{"compound": "C-doped Σ13 (431)[-111] symmetric tilt grain boundary of bcc W", "system": "interstitial site, solute coverage 3.91 atoms/nm²", "method": "DFT (r2SCAN)", "remark": "the solute changed the boundary's structure", "shortest C-W distance [Å]": 2.19, "shortest C-C distance [Å]": 2.74, "Bader charge of the C solute [e]": -1.47, "expansion normal to the boundary, relative to the clean one [Å]": 0.03}